DFT results

## an O vacancy in amorphous InGaZnO4, 168-atom sample no. 1
HSE06 (relaxed in HSE06) + transition-state theory with r2SCAN prefactors results
remark: a learned potential made the glass; not checked against measurements; the highest saddle's energy is only estimated
lg(D / cm² s⁻¹) at 100 °C for q = +2: -22.9
lg(D / cm² s⁻¹) at 200 °C for q = +2: -18.3
lg(D / cm² s⁻¹) at 300 °C for q = +2: -15.3
lg(D / cm² s⁻¹) at 400 °C for q = +2: -13.3